{"compound": "hydrogen-covered silicon (001)-2×1 surface with its in-plane lattice parameter changed by −3.0%", "system": "neutral Ge atom on Si's site, surface supercell of 2.22 nm²", "method": "r2SCAN+rVV10", "mean length of the Ge atom's bonds to the host (in the top atomic layer) [Å]": 2.38, "mean length of the Ge atom's bonds to the host (in the second atomic layer) [Å]": 2.37, "mean length of the Ge atom's bonds to the host (in the third atomic layer (between the dimer rows)) [Å]": 2.38, "mean length of the Ge atom's bonds to the host (in the third atomic layer (under a dimer row)) [Å]": 2.35, "mean length of the Ge atom's bonds to the host (in the fourth atomic layer (between the dimer rows)) [Å]": 2.38, "mean length of the Ge atom's bonds to the host (in the fourth atomic layer (under a dimer row)) [Å]": 2.34}
{"compound": "clean Si(001)-2×1, with its top layer of Sb", "system": "reaction Ge (adatom) + Sb (top layer) → Ge (top layer) + Sb (adatom) (incorporation of an adatom), 2.36 nm² cell", "method": "r2SCAN+rVV10", "mean length of the Ge atom's bonds to the host (as an adatom) [Å]": 2.67}
{"compound": "H-covered 4H-SiC(0001)", "system": "neutral Ge atom on Si's site, surface supercell of 0.98 nm²", "method": "r2SCAN+rVV10", "mean length of the Ge atom's bonds to the host (in the top atomic layer) [Å]": 1.96, "mean length of the Ge atom's bonds to the host (in the third atomic layer) [Å]": 1.96, "mean length of the Ge atom's bonds to the host (in the fifth atomic layer) [Å]": 1.95}